Task: estimate the rVV10 result for Tl3Ga3Se4Te2 (Cm).
Answer: heat of formation -0.3 eV per atom

Task: estimate the r2SCAN meta-GGA result for MnGe2 (P4/mmm) (FM) (remark: doubtful).
Answer: heat of formation 0.1 eV per atom

Task: estimate the r2SCAN+rVV10 result for ordered AlTe0.5Se0.5 (P3m1).
Answer: heat of formation -0.6 eV per atom

Q: What does optPBE-vdW give for Cu6In2BiSb (P-6m2)?
A: The heat of formation is 0.2 eV per atom.

Task: estimate the r2SCAN meta-GGA result for TiTe3 (P4/mmm).
Answer: heat of formation -0.2 eV per atom

Q: What does PET-OMat-S (machine-learned potential) give for Ag2HgGeSeTe3 (Ama2)?
A: The heat of formation is -0.1 eV per atom.

Q: What does DFT (PBEsol) give for Ti2Cu2Co2ZnAl (P-4m2)?
A: The heat of formation is -0.3 eV per atom.

Task: estimate the r2SCAN+rVV10 result for V2MoSeTe5 (Cm).
Answer: heat of formation -0.4 eV per atom

Q: What does TM give for Pb2NaCuS2F2 (P-4m2) (remark: doubtful: it includes the strain energy of another functional's geometry)?
A: The heat of formation is -1.2 eV per atom.

Q: What does vdW-DF2 give for LaCrO4 (C2/c) (remark: doubtful: it includes the strain energy of another functional's geometry)?
A: The heat of formation is -3.0 eV per atom.

Task: estimate the r2SCAN meta-GGA result for Cu6Pb (R-3m).
Answer: heat of formation 0.2 eV per atom

Task: estimate the PET-OMAD-S (machine-learned potential) result for Ag2CaI4 (C2/m).
Answer: heat of formation -0.9 eV per atom